[PET-MAD-S 1.6 (machine-learned potential)] famatinite-type Cu3AsSe4, N_Se, 1 in every 16 substituted: ΔE_sub = 1.85 eV